Simulation summary

Mg4CsSbAs2 in P4/mmm, No. 123 by PBEsol (remark: without LO-TO splitting) => highest Γ-point phonon frequency 288 cm⁻¹
GeSbTe3 in P2_1/m, No. 11, +0.75% shear strain between [010] and [100] by r2SCAN+rVV10 => calculated bandgap 0.00 eV
AlAg2Ti in Fm-3m, No. 225 by SOGGA => formation energy from the elements -0.12 eV per atom
IrCr5 in P4/mmm, No. 123, -2% biaxial strain in the (100) plane by r2SCAN (remark: doubtful) => lattice constant c 8.872 Å, density 9.710 g cm⁻³, mean nearest-neighbour distance 2.534 Å, shortest bond length from Ir to its first coordination sphere 2.623 Å, longest Ir–X distance (X = first-shell neighbor) 3.003 Å, strain perpendicular to the (100) plane 1.395 %
FeCr2 in Fmmm, No. 69 by PBEsol => DOS within ~0.2 eV of E_F 0.860 states/eV per atom, average v_F 3.767 10⁵ m/s, DOS spin polarization near E_F 11.11 %, highest spin magnetic moment among all atomic sites 1.914 Bohr magnetons
hcp Co in P6_3/mmc, No. 194, -2.4% uniaxial strain along [1-100], other dimensions held by PBEsol => magnetic moment 1.54 Bohr magnetons per atom; vs lab value: unstrained Co (P63/mmc): saturation moment per atom = 1.72 μB (extrapolated to 0 K)
MgPb4SeTe4 in I4/mmm, No. 139 by B3LYP => calculated bandgap 1.85 eV
CoFe4Sb4 in I4/m, No. 87 by PBEsol => magnetic moment 0.89 Bohr magnetons per atom
Al2AuLiSe4 in I-42m, No. 121 by HSE06 => calculated minimum vertical band gap 2.240 eV
Na2Bi2O2SSe in P4mm by r2SCAN+D3(BJ) => cell volume per atom 18.8 Å3/atom
C4H10NO5Re in Pca2_1, No. 29, at 1 GPa by HSEsol+SOC => calculated minimum vertical band gap 5.216 eV
AlAuV2 in I4/mmm, No. 139 by r2SCAN (remark: doubtful) => average v_F 3.639 10⁵ m/s
InCu5F8 in C2/m, No. 12 by HSE06 => calculated minimum vertical band gap 2.080 eV
HgZnSSe in P2/m, No. 10 by r2SCAN => density 7.752 g cm⁻³, mean nearest-neighbour distance 2.677 Å, cell parameter a 6.633 Å, lattice constant b 3.869 Å, lattice constant c 6.643 Å, lattice parameter β (conventional cell) 108.7 deg
Hf2Fe2Ir2AlGa in P-4m2 by PET-OMat-S (machine-learned potential) => formation energy from the elements -0.65 eV per atom
CrV3C2N2 in P-6m2 by LDA => DOS within ~0.2 eV of E_F 0.748 states/eV per atom, highest spin magnetic moment among all atomic sites 0.000 Bohr magnetons
Mg2GeTe4 in I-42m, No. 121 by r2SCAN => c13 22.09 GPa, c33 29.42 GPa, c44 16.93 GPa, isotropic Poisson ratio (VRH) 0.317, polycrystalline P-wave velocity 2.983 km/s, transverse acoustic velocity v_T in polycrystalline form 1.544 km/s
SnNi7 in P-6m2, No. 187, -1.2% biaxial strain in the (0001) plane by r2SCAN => cell parameter a 5.032 Å, lattice constant c 4.187 Å, density 9.577 g cm⁻³, mean nearest-neighbour distance 2.463 Å, shortest bond length from Sn to its first coordination sphere 2.516 Å, longest Sn–X distance (X = first-shell neighbor) 2.590 Å
InAg2CuBa in I4mm, No. 107, +1.5% uniaxial strain along [001] by PBEsol => DOS within ~0.2 eV of E_F 0.494 states/eV per atom, energy relative to the unstrained structure 0.531 meV atom⁻¹, applied uniaxial stress (σ > 0 for tension) 0.442 GPa
Ta4Zr4TeSe3 in I4mm, No. 107 by rVV10 (remark: doubtful) => c12 24.62 GPa
Ag4NiPt5 in P4/mmm, No. 123 by MACE-MPA-0 (machine-learned potential) => minimum optical phonon frequency ω_min at the Γ point (imaginary modes negative) 28.73 cm⁻¹
D019 GaFe3 in P6_3/mmc, No. 194 by PBEsol+DMFT => largest paramagnetic-state d-shell local moment at long times 1.466 Bohr magnetons, largest instantaneous d-electron local moment 2.186 Bohr magnetons, quasiparticle mass enhancement 1/Z 3.742
TaAlSr2O6 in P4/mmm, No. 123, started as P4/mmm (form 2) by RPA@r2SCAN => ΔE relative to P4/mmm (form 1) 14.76 meV atom⁻¹
NbAlSr2O6 in P4/mmm, No. 123, +2% uniaxial strain along [001] by HSE12 => calculated bandgap 2.32 eV